First-principles data

r²SCAN+rVV10 shifted to the HSE06 gap run on monoclinic C8H20Br4N2Pb (P21/c) finished: refractive index nearly perpendicular to (100) at a wavelength of 589 nm = 1.84, refractive index along the b axis at 589 nm = 1.88, refractive index at 4° from [001] at a wavelength of 589 nm = 1.89
r²SCAN+rVV10 shifted to the HSE06 gap run on rhombohedral zirconium(IV) sulfide (ZrS2) (R-3m) finished: RI at 589 nm (polarization ⊥ c) = 3.45, n (E ∥ c, λ = 589 nm) = 2.87; vs experimental value: ZrS2 (P-3m1): refractive index = 3.14 (in the basal plane), refractive index = 1.74 (along c)
r²SCAN+rVV10 shifted to the HSE06 gap run on monoclinic Ba2CrTaSe6 (C2/m) finished: refractive index along the b axis at 589 nm = 3.38, principal refractive index at 589 nm (4° from a) = 3.92, refractive index at 589 nm approximately along c* = 4.46
r²SCAN shifted to the HSE06 gap run on tetragonal Mn2GeTe2F2 (P-4m2) finished: RI at 589 nm (polarization ⊥ c) = 3.35, n (E ∥ c, λ = 589 nm) = 4.28
r²SCAN shifted to the HSE06 gap run on monoclinic CuAuSe2S2 (P21/m) finished: principal refractive index at 589 nm (47° from a) = 3.49, refractive index along the b axis at 589 nm = 4.95, refractive index at 41° from [001] at a wavelength of 589 nm = 4.92
r²SCAN shifted to the HSE06 gap run on orthorhombic RbSc3F10 (Pmma) finished: a-axis refractive index at 589 nm = 1.49, refractive index along the b axis at 589 nm = 1.52, n (E ∥ c, λ = 589 nm) = 1.50
r²SCAN+rVV10 shifted to the HSE06 gap run on triclinic C7H14ClN10NdO6 (P-1) finished: principal refractive index at 589 nm (33° from a) = 1.59, refractive index at 589 nm in a direction 46° from the b axis = 1.74, refractive index at 40° from [001] at a wavelength of 589 nm = 1.81
r²SCAN+rVV10 shifted to the HSE06 gap run on monoclinic hafnium(IV) iodide (HfI4) (C2/c) finished: refractive index at 589 nm approximately along c* = 2.42, refractive index along the b axis at 589 nm = 2.50, principal refractive index at 589 nm (9° from a) = 2.51
r²SCAN+rVV10 shifted to the HSE06 gap run on AgInSeS (Cc) finished: refractive index at 23° from [001] at a wavelength of 589 nm = 2.70, principal refractive index at 589 nm (13° from a) = 2.82, refractive index along the b axis at 589 nm = 2.84
r²SCAN shifted to the HSE06 gap run on monoclinic K3Ra2AmO6 (C2/m) finished: refractive index at 589 nm approximately along c* = 1.89, principal refractive index at 589 nm (6° from a) = 1.96, refractive index along the b axis at 589 nm = 1.97
r²SCAN shifted to the HSE06 gap run on monoclinic RbV2IO8 (C2/m) finished: principal refractive index at 589 nm (41° from a) = 2.18, refractive index at 36° from [001] at a wavelength of 589 nm = 2.30, refractive index along the b axis at 589 nm = 2.39
r²SCAN+rVV10 shifted to the HSE06 gap run on monoclinic Na3Nd2AcTe6 (C2/m) finished: refractive index at 589 nm normal to the ab plane = 2.76, refractive index along the b axis at 589 nm = 2.99, a-axis refractive index at 589 nm = 2.99
r²SCAN+rVV10 shifted to the HSE06 gap run on triclinic C13H19NO2 (P-1) finished: principal refractive index at 589 nm (45° from a) = 1.62, refractive index at 589 nm in a direction 31° from the b axis = 1.66, refractive index at 38° from [001] at a wavelength of 589 nm = 1.83
r²SCAN+rVV10 shifted to the HSE06 gap run on triclinic Rb3GePSe7 (P-1) finished: principal refractive index at 589 nm (14° from a) = 2.31, refractive index at 589 nm in a direction 34° from the b axis = 2.35, refractive index at 45° from [001] at a wavelength of 589 nm = 2.63
r²SCAN shifted to the HSE06 gap + spin-orbit coupling run on monoclinic CH3NH3SnI3 (Pm) finished: principal refractive index at 589 nm (12° from a) = 2.78, refractive index along the b axis at 589 nm = 2.90, refractive index at 16° from [001] at a wavelength of 589 nm = 2.76
r²SCAN+rVV10 shifted to the HSE06 gap run on monoclinic Na3YSc2Te6 (C2/m) finished: refractive index at 589 nm normal to the ab plane = 2.80, refractive index along the b axis at 589 nm = 3.31, a-axis refractive index at 589 nm = 3.31
r²SCAN+rVV10 shifted to the HSE06 gap run on tetragonal FrSrSb (P4/nmm) finished: RI at 589 nm (polarization ⊥ c) = 3.15, n (E ∥ c, λ = 589 nm) = 3.58
r²SCAN+rVV10 shifted to the HSE06 gap run on hexagonal LaZn3Sb3 (P63/mmc) finished: RI at 589 nm (polarization ⊥ c) = 5.08, n (E ∥ c, λ = 589 nm) = 4.42
r²SCAN+rVV10 shifted to the HSE06 gap run on triclinic Hg2ReO5 (P-1) finished: refractive index at 50° from [001] at a wavelength of 589 nm = 2.15, principal refractive index at 589 nm (33° from a) = 2.18, refractive index n for 589 nm light polarised in a different direction, also at 50° to [001] = 2.41
r²SCAN shifted to the HSE06 gap run on rhombohedral NaTl2Al3F12 (R-3m) finished: RI at 589 nm (polarization ⊥ c) = 1.56, n (E ∥ c, λ = 589 nm) = 1.55
r²SCAN+U shifted to the HSE06 gap run on LiFeGeO4 (Imma) finished: a-axis refractive index at 589 nm = 1.96, refractive index along the b axis at 589 nm = 2.02, n (E ∥ c, λ = 589 nm) = 1.99
r²SCAN+rVV10 shifted to the HSE06 gap run on orthorhombic C8H16CuIN2 (C2221) finished: a-axis refractive index at 589 nm = 1.75, refractive index along the b axis at 589 nm = 1.68, n (E ∥ c, λ = 589 nm) = 1.67
r²SCAN+U shifted to the HSE06 gap run on tetragonal CrGeWO6 (P42nm) finished: RI at 589 nm (polarization ⊥ c) = 2.57, n (E ∥ c, λ = 589 nm) = 2.67
r²SCAN+rVV10 shifted to the HSE06 gap run on RbNaTiS3 (Cmcm) finished: a-axis refractive index at 589 nm = 2.33, refractive index along the b axis at 589 nm = 2.37, n (E ∥ c, λ = 589 nm) = 2.73
r²SCAN shifted to the HSE06 gap run on RbLiCd3O4 (Cm) finished: refractive index at 11° from [001] at a wavelength of 589 nm = 2.20, principal refractive index at 589 nm (32° from a) = 2.32, refractive index along the b axis at 589 nm = 2.33
r²SCAN+rVV10 shifted to the HSE06 gap run on HgUBr3 (R-3) finished: RI at 589 nm (polarization ⊥ c) = 2.10, n (E ∥ c, λ = 589 nm) = 2.18
r²SCAN+rVV10 shifted to the HSE06 gap run on orthorhombic BiSbSe3 (Pnma) finished: a-axis refractive index at 589 nm = 4.97, refractive index along the b axis at 589 nm = 5.45, n (E ∥ c, λ = 589 nm) = 4.80
r²SCAN+rVV10 shifted to the HSE06 gap run on monoclinic C4H12ORe (C2/c) finished: refractive index nearly perpendicular to (100) at a wavelength of 589 nm = 1.79, refractive index at 6° from [001] at a wavelength of 589 nm = 1.80, refractive index along the b axis at 589 nm = 1.83
r²SCAN+rVV10 shifted to the HSE06 gap run on monoclinic Sr4AsI5 (C2/m) finished: refractive index at 589 nm approximately along c* = 2.15, principal refractive index at 589 nm (3° from a) = 2.17, refractive index along the b axis at 589 nm = 2.19
r²SCAN shifted to the HSE06 gap run on monoclinic BaPt2P3 (P21/c) finished: principal refractive index at 589 nm (4° from a) = 3.37, refractive index at 589 nm approximately along c* = 3.58, refractive index along the b axis at 589 nm = 3.60
r²SCAN+rVV10 shifted to the HSE06 gap run on monoclinic lithium hydrogen tartrate (C4H5LiO6) (P21) finished: refractive index along the b axis at 589 nm = 1.51, refractive index at 49° from [001] at a wavelength of 589 nm = 1.56, principal refractive index at 589 nm (31° from a) = 1.64
r²SCAN+rVV10 shifted to the HSE06 gap run on monoclinic Be2PtBr8 (C2/m) finished: refractive index along the b axis at 589 nm = 2.77, principal refractive index at 589 nm (19° from a) = 3.06, refractive index at 19° from [001] at a wavelength of 589 nm = 3.23